r2SCAN+D3(BJ) predicts that C12H16NiO2S8 (space group P-1) has a lowest Γ-point phonon frequency excluding acoustic modes (imaginary reported as negative) of 41.47 cm-1.

PET-MAD-S 1.6 (machine-learned potential) gives MgY3Ga2 (space group P4/mmm) a lowest Γ-point phonon frequency excluding acoustic modes (imaginary reported as negative) of 72.25 cm-1.

rVV10 predicts that C12H14N4O6Hg (space group P-1) has a lowest Γ-point phonon frequency excluding acoustic modes (imaginary reported as negative) of 25.98 cm-1.

r2SCAN meta-GGA predicts that Ti5Ag3 (space group P4/mmm) has a lowest Γ-point phonon frequency excluding acoustic modes (imaginary reported as negative) of 63.52 cm-1.

DFT (PBEsol) predicts that Gd4BiSbN4 (space group P4/mmm) has a lowest Γ-point phonon frequency excluding acoustic modes (imaginary reported as negative) of 27.68 cm-1.

r2SCAN meta-GGA predicts that Fe2BC3 (space group Fmm2) (remark: doubtful) has a lowest Γ-point phonon frequency excluding acoustic modes (imaginary reported as negative) of -50.74 cm-1.

DFT-LDA gives CClN (space group Pmmn) (under 1.5 GPa pressure) a lowest Γ-point phonon frequency excluding acoustic modes (imaginary reported as negative) of 93.75 cm-1.

PET-OMAD-S (machine-learned potential) predicts that HfNb2AlC2 (space group P63/mmc) has a lowest Γ-point phonon frequency excluding acoustic modes (imaginary reported as negative) of 59.47 cm-1.

DFT (PBEsol) gives Mg3Al3Si2TaO14 (space group P321) a lowest Γ-point phonon frequency excluding acoustic modes (imaginary reported as negative) of -142.5 cm-1, a mean high-frequency relative permittivity of 3.349, an isotropically averaged refractive index n(λ → ∞) of 1.830 and a birefringence Δn (n_e − n_o) of 0.072.

MACE-MPA-0 (machine-learned potential) gives Ni4Cu5Ru3 (space group P3m1) a lowest Γ-point phonon frequency excluding acoustic modes (imaginary reported as negative) of 62.32 cm-1.

PET-OMat-S (machine-learned potential) gives Ru2NiAl2 (space group I4mm) a lowest Γ-point phonon frequency excluding acoustic modes (imaginary reported as negative) of 135.7 cm-1.

SevenNet-l3i5 (machine-learned potential) gives Nb5MoCo4 (space group P4/mmm) a lowest Γ-point phonon frequency excluding acoustic modes (imaginary reported as negative) of 35.20 cm-1.

PET-MAD-S 1.6 (machine-learned potential) predicts that Hg2MgSSe2 (space group P-3m1) has a lowest Γ-point phonon frequency excluding acoustic modes (imaginary reported as negative) of -104.9 cm-1.

r2SCAN+D3(BJ) gives C8H8Fe2N8O4S2 (space group P-1) (remark: doubtful: a label or description may not fit the structure that was computed) a lowest Γ-point phonon frequency excluding acoustic modes (imaginary reported as negative) of 26.18 cm-1.

DFT (PBEsol) gives strontium gallium tantalate (Sr2GaTaO6) (space group I4/m) a lowest Γ-point phonon frequency excluding acoustic modes (imaginary reported as negative) of 13.05 cm-1, a mean high-frequency relative permittivity of 4.561, an isotropically averaged refractive index n(λ → ∞) of 2.136 and a birefringence Δn (n_e − n_o) of 0.015.

SevenNet-0 (machine-learned potential) gives CsLaSn2O6 (space group P4/mmm) a lowest Γ-point phonon frequency excluding acoustic modes (imaginary reported as negative) of -30.64 cm-1.

SevenNet-0 (machine-learned potential) gives CsBaAs (space group P-62m) a lowest Γ-point phonon frequency excluding acoustic modes (imaginary reported as negative) of -29.66 cm-1.

SevenNet-l3i5 (machine-learned potential) predicts that hexagonal close-packed lutetium has a lowest Γ-point phonon frequency excluding acoustic modes (imaginary reported as negative) of 56.39 cm-1.

r2SCAN+D3(BJ) gives C4H8I4Sn (space group P-421c) (at 6 GPa) a lowest Γ-point phonon frequency excluding acoustic modes (imaginary reported as negative) of -33.57 cm-1.

DFT (PBEsol) predicts that BaSi4O9 (space group C2) has a lowest Γ-point phonon frequency excluding acoustic modes (imaginary reported as negative) of 39.50 cm-1, a mean high-frequency relative permittivity of 3.153 and an isotropically averaged refractive index n(λ → ∞) of 1.776.

DFT (PBEsol) predicts that SrGaTaO5 (space group C2/c) has a lowest Γ-point phonon frequency excluding acoustic modes (imaginary reported as negative) of 63.91 cm-1.

MACE-MPA-0+D3(BJ) (machine-learned potential) gives Cs2SeCl2Br4 (space group I4/mmm) a lowest Γ-point phonon frequency excluding acoustic modes (imaginary reported as negative) of 33.16 cm-1.

MACE-MPA-0 (machine-learned potential) predicts that Pb2Hg3SSe4 (space group R3m) has a lowest Γ-point phonon frequency excluding acoustic modes (imaginary reported as negative) of 10.33 cm-1.

HSE06 hybrid DFT predicts that Ta6FeSb2 (space group P-62m) has a lowest Γ-point phonon frequency excluding acoustic modes (imaginary reported as negative) of 51.00 cm-1.

DFT (PBEsol) gives CdSb2 (space group P-3m1) a lowest Γ-point phonon frequency excluding acoustic modes (imaginary reported as negative) of 95.24 cm-1.

EAM (force field) gives Ta3Co2Mo4 (space group P-3m1) a lowest Γ-point phonon frequency excluding acoustic modes (imaginary reported as negative) of 76.35 cm-1.

vdW-DF2 predicts that germanium carbide (GeC) (space group P63/mmc) (-2.4% [0001] uniaxial strain) has a lowest Γ-point phonon frequency excluding acoustic modes (imaginary reported as negative) of 41.40 cm-1.

rVV10 predicts that Cu2ZrS3 (space group P21/m) has a lowest Γ-point phonon frequency excluding acoustic modes (imaginary reported as negative) of 15.52 cm-1.

DFT (PBEsol) predicts that Cr4AgHgSe8 (space group F-43m) has a lowest Γ-point phonon frequency excluding acoustic modes (imaginary reported as negative) of 56.72 cm-1.

PET-MAD-S 1.6 (machine-learned potential) gives Nb4Cu3 (space group P6/mmm) a lowest Γ-point phonon frequency excluding acoustic modes (imaginary reported as negative) of 108.7 cm-1.

DFT (PBEsol) gives WNb10 (space group C2/m) a lowest Γ-point phonon frequency excluding acoustic modes (imaginary reported as negative) of 39.64 cm-1.

PET-OMat-S (machine-learned potential) predicts that TiTaRu2Al4 (space group P4mm) has a lowest Γ-point phonon frequency excluding acoustic modes (imaginary reported as negative) of 109.5 cm-1.